DFT results

Within HSE03, monoclinic Al₂GaInN₈Sc₄ in P2/m is found to have a calculated band gap of 1.82 eV.
Within PBEsol+SOC, monoclinic Mo₂TaW in P2/m (-1% biaxial strain in the (001) plane) is found to have a density of states within about 0.2 eV of the Fermi level of 0.419 states/eV per atom and a mean Fermi velocity of 7.216 10⁵ m/s.